Computed values

- tetragonal Ta2 Ti1 W3 (P4/mmm, no. 123), Hf_Ta center, on 1 of 8 sublattice sites: PBEsol electronic density of states near the Fermi level (within about 0.4 eV) 1.086 states/eV per atom
- tetragonal C1 La1 Si2 V2 (P4/mmm, no. 123), Ge_Si center, on 1 of 8 sublattice sites: HSE06 electronic density of states near the Fermi level (within about 0.4 eV) 0.386 states/eV per atom
- tetragonal Au6 Pd1 (P4/mmm, no. 123): TM electronic density of states near the Fermi level (within about 0.4 eV) 0.302 states/eV per atom
- monoclinic Cu8 Ga1 Y3 (Cm, no. 8), Ag_Cu center (site 2 of 4), on 1 of 24 sublattice sites: r2SCAN electronic density of states near the Fermi level (within about 0.4 eV) 0.510 states/eV per atom
- orthorhombic Ag2 Ge3 Rh1 Sc3 (Amm2, no. 38): r2SCAN+SOC electronic density of states near the Fermi level (within about 0.4 eV) 0.451 states/eV per atom
- trigonal Co3 Si2 (P-3m1, no. 164), Al_Si center, on 1 of 12 sublattice sites: HSE06 electronic density of states near the Fermi level (within about 0.4 eV) 0.253 states/eV per atom
- tetragonal Al3 Fe1 Mn2 (P4/mmm, no. 123): r2SCAN electronic density of states near the Fermi level (within about 0.4 eV) 0.663 states/eV per atom, spin polarization near EF -33.47 %, largest on-site spin moment 3.123 Bohr magnetons
- monoclinic Au12 Ba1 (C2/m, no. 12), In_Au center (site 2 of 3), on 1 of 24 sublattice sites: HSE06 electronic density of states near the Fermi level (within about 0.4 eV) 0.232 states/eV per atom